Simulation summary

Calculations on Ta2TcSbS6 (C2/m) with optB86b-vdW yield a ΔEf of -0.95 eV/atom.

With HSE, we obtain for AgAsS2 (C2/c) a computed direct band gap of 1.31 eV. Measurements on AgAsS2 (phase not stated) find a smallest direct gap of 2.14 eV (293 K, photoconductivity spectral maximum).

Calculations on BiAsO4 (I41/amd) with r2SCAN, of the electrons alone, at long wavelengths yield a refractive index (RI) of 2.099 and a birefringence of 0.125. In experiments on BiAsO4 (β, I41/a), the refractive index is 2.2 (at 589 nm, only one index listed).

Calculations on YHPo (P-6m2) with HSE yield a ΔEf of -1.12 eV/atom.